We ran r2SCAN with semicore states on an O atom (bonded to 3 Ga and 1 Zn at 1.87 to 2.46 Å) in amorphous oxide with a metal composition of In:Ga:Zn = 1:4:1 (non-defective cell, melt-quench realization 1) (remark: such values missed their lab check; a learned potential made the glass) and found that its quadrupole coupling C_Q of ¹⁷O is 3.21 MHz.
We ran PBEsol on r2SCAN geometries on the model's only Al atom bonded to three O and one N in the amorphous Al2O3 in a stack of amorphous Al2O3 capacitor with TiN(001) electrodes (remark: atoms' shifts narrowly missed their lab check; one small model of the interface; the stack has a lower, rebuilt form; the shift's zero is unsure by a few tenths of an eV; the frozen core made Al's shifts 12% off in test molecules) and found that its initial-state Al 2p binding-energy shift (relative to the mean line 3 to 5.5 Å from the metal in the amorphous Al2O3) is -0.45 eV.
When an O atom (bonded to 2 In and 1 Zn; 3.82 Å from the defect) at interstitial H (charge -1; as H on metal; nearest metals In at 1.9 Å, In at 1.9 Å, In at 3.1 Å, Zn at 3.1 Å and Zn at 3.2 Å) in In-Zn-O in the amorphous phase (In:Zn at. ratio 1:2) is calculated with LAK on r2SCAN geometries (remark: such values missed their lab check; a learned potential made the glass; usually not the lowest form at this charge; the sign means little, as η is near 1), the quadrupole coupling C_Q of ¹⁷O is -4.41 MHz.
When 1L-Ga2Se3 (α-In2Se3 type) (at -4% biaxial strain, uniform polarization reversal at fixed lattice, starting with the fourfold metal below and sixfold above, s is the path length over all atoms) is calculated with r2SCAN+rVV10 (remark: not checked against measurements), the electrostatic potential step at s = 2.01 Å (vacuum above minus below) is -0.22 V and the electrostatic potential step at s = 2.23 Å (vacuum above minus below) is 0.00 V.
When Ru on Be's site in wurtzite BeO in P63mc is calculated with DFT-r2SCAN (remark: the spin is unsure), the unpaired electrons (charge +3) is 1, the unpaired electrons (charge +2) is 0.0, the unpaired electrons (charge +1) is 1, the unpaired electrons (charge 0) is 2, the unpaired electrons (charge -1) is 3 and the unpaired electrons (charge -2) is 2.
When the etch step (*N)2(*NH)Sn(NH2) + HF(g) + H2O(g) → (*N)2(*NH)SnF + H2O(g) + NH3(g) (HF replacing NH2, with H2O as the proton's relay; Sn in place of the reacting Si atom) on β-Si3N4(0001) with surface group densities of 6.0 nm⁻² for NH2 and 6.0 nm⁻² for NH (1.50 nm² supercell) is calculated with transition-state theory on HSE06-D3(BJ)//r2SCAN+rVV10 (remark: r2SCAN+rVV10 missed its lab check on barriers; the products lie above the transition state), the log10 of the rate constant of crossing the barrier in s⁻¹ (from an intermediate, 25 °C) is 5.4, the log10 of the rate constant of crossing the barrier in s⁻¹ (from an intermediate, 250 °C) is 8.5 and the log10 of the rate constant of crossing the barrier in s⁻¹ (from an intermediate, 600 °C) is 10.2.
We ran RPBE//r2SCAN+rVV10 on the reaction GaCl(g) → GaCl* (adsorption of a growth species) on H-covered GaN(000-1) (H on three top atoms in four, 1.05 nm² cell) (remark: not checked against measurements) and found that its adsorption energy (negative if bound) is -0.65 eV.
When gaseous Ga(vinyl)2 (name: divinylgallium) is calculated with ωB97M-V without VV10//ωB97X-D3(BJ), the dipole moment is 0.38 D.
When Al vacancy in Al3Lu in Pm-3m is calculated with DFT-r2SCAN (remark: this method missed its lab check on diffusion in compounds), the migration barrier is 0.92 eV and the activation energy of diffusion, formation plus migration (stoichiometric crystal at 300 °C) is 2.24 eV.
We ran DFT-r2SCAN on an O atom (bonded to 2 Ga and 1 Zn; 3.44 Å from the defect) at an O vacancy (charge +2; the missing O was bonded to 1 Ga and 2 Zn; nearest metals Ga at 1.8 Å, Zn at 2.1 Å, Zn at 2.2 Å, Ga at 3.2 Å and Zn at 3.5 Å) in Ga-Zn-O in the amorphous phase (Ga:Zn at. ratio 1:1) (remark: such values missed their lab check; a learned potential made the glass) and found that its quadrupole coupling C_Q of ¹⁷O is 4.90 MHz and its field-gradient asymmetry η is 0.54.
We ran CCSD(T)//ωB97X-D3(BJ) on the gas-phase dissociative ionization e⁻ + Ti(vinyl)Cl3 → TiCl3⁺ + C2H3 + 2 e⁻ (remark: not checked against measurements; some of this molecule's thresholds have a large triples correction) and found that its thermochemical threshold energy at 0 K is 11.58 eV.
When MoO2Cl2 adsorbed on a full inhibitor layer of bis(dimethylamino)dimethylsilane (bound by SiMe2(NMe2)2 → SiC6H17N2* + ½ H2; 1.2 per nm²) on clean Pt(111) surface (1.67 nm² surface unit cell) is calculated with r2SCAN+rVV10, the shortest distance from the molecule's O to the surface's Pt is 2.12 Å, the shortest distance from the molecule's Mo to the surface's Pt is 2.72 Å, the height of the precursor's Mo above the undisturbed layer's top heavy atom is -2.4 Å and the net Bader charge of the adsorbed molecule is -0.53 e.
When SiClI3 adsorbed on Si-terminated MnP-type RhSi(011) (axes b < a < c) is calculated with rev-vdW-DF2 (remark: this method missed its lab check on binding energies; some starts fell apart, so it may be short-lived), the harmonic free energy of adsorption at 10 Pa (200 °C) is 0.36 eV, the harmonic free energy of adsorption at 10 Pa (300 °C) is 0.62 eV and the harmonic free energy of adsorption at 10 Pa (400 °C) is 0.88 eV.
When CrO2(NH2)⁻ formation through loss of neutral NH2 in DEA to gaseous CrO2(NH2)2 is calculated with ωB97M-V//ωB97X-D3(BJ) (remark: not checked against measurements; unsure, as CCSD(T) disagrees; the double hybrid and the other functionals disagree; a structure keeps a stray imaginary mode), the thermochemical threshold energy at 0 K is 0.13 eV.
We ran DFT-PBEsol on ZrO2:Ca (Pca2₁, 3.12% cation-site substitution, 1.56% of O sites vacant for charge balance) ((001)-oriented film, ε = +3% (biaxial), one Zr31CaO63 special quasirandom structure, monodomain, x1 along the long cell axis, x3 along P referenced to fluorite) (remark: not checked against measurements) and found that its elastic constant C44 is 68 GPa, its elastic constant C55 is 38 GPa and its elastic constant C66 is 73 GPa.
We ran r2SCAN+rVV10 on an inhibitor layer of butyltrihydroxysilane (bound by Si(nBu)(OH)3 + H* → SiC4H11O2* + H2O) on amorphous SiO2 with 4.1 OH per nm² (1.45 nm² cell, 0.7 molecules per nm²) (remark: one patch of a glass that a learned potential made; the slab has a lower form) and found that its highest occupied level of the slab (relative to vacuum) is -7.35 eV and its lowest unoccupied level of the slab (relative to vacuum) is -1.31 eV.
When LaPt in Cmcm (r2SCAN structure, axes a < c < b) is calculated with LAK + Boltzmann transport with a constant mean free path (remark: not checked against measurements), the transverse orbital magnetoresistance Δρ/ρ (averaged over three axes, with field times mean free path at 100 T nm) is 1.5 %, the transverse orbital magnetoresistance Δρ/ρ (averaged over three axes, with field times mean free path at 1000 T nm) is 31 %, the longitudinal orbital magnetoresistance Δρ/ρ (averaged over three axes, with field times mean free path at 100 T nm) is 0.75 % and the longitudinal orbital magnetoresistance Δρ/ρ (averaged over three axes, with field times mean free path at 1000 T nm) is 16 %.
When Al-terminated C15 Al2Lu(100) with a flat, clean surface (primitive surface cell) is calculated with DFT-r2SCAN (remark: not checked against measurements), the fraction of electrons reflected into another band is 0.24.
When gaseous VBr is calculated with r2SCAN-D4//PBE0-D3(BJ), the energy of the broken-symmetry triplet relative to the quintet is 83.5 kJ/mol.
When the reaction SiCl2I* → SiCl2* + I* on Mo/Si-terminated tetragonal MoSi2(110) is calculated with rev-vdW-DF2, the Si-I distance in the transition state (breaking bond) is 3.62 Å, the magnitude of the transition state's imaginary frequency (rigid slab) is 3 cm-1, the net Bader charge on the adsorbate in the transition state is -0.50 e and the zero-point correction to the forward barrier is 0.00 eV.
When scission of surface-bound CCHCHCHCCHCH2CO into surface-bound CH2CHCCHCHCHC and CO on Rh(111) is calculated with rev-vdW-DF2 (remark: this method missed its lab check), the activation barrier from the adsorbed reactant is 0.82 eV.
We ran HSE06 ΔSCF on r2SCAN+rVV10 geometries on a Br atom (bonded to Si of the surface) of reacted TiBr4 (split into Br3Ti (on Si) and Br (on Si)) on pristine p(2×2)-reconstructed Si(100) with buckled dimers (surface coverage 0.85 nm⁻²) (remark: not checked against measurements; other products may be lower) and found that its core-level Br 3d5/2 binding-energy shift (relative to Br bonded to Ti in gaseous TiBr4) is -2.16 eV.
When H migration by the interstitial mechanism in CuAl2 in I4/mcm is calculated with PBEsol on rescaled r2SCAN geometries (remark: not checked against measurements; in at least one functional the barrier is too small to resolve), the migration barrier for diffusion in three dimensions (without zero-point energy) is 0.44 eV and the migration barrier for diffusion in three dimensions (with zero-point energy from r2SCAN) is 0.36 eV.
When HfF4(ads) on a-HfO2, OH site density 6.7 /nm² (undissociated, 0.84 molecules/nm²) is calculated with r2SCAN+rVV10 (remark: one small patch, and a learned potential made the glass), the deformation energy of the surface is 2.38 eV, the deformation energy of the adsorbate is 3.80 eV, the interaction energy of the deformed adsorbate and surface is -9.65 eV, the nonlocal dispersion term of the adsorption energy is -0.63 eV, the zero-point energy change on adsorption is 0.05 eV and the highest harmonic wavenumber of the adsorbate is 592 cm-1.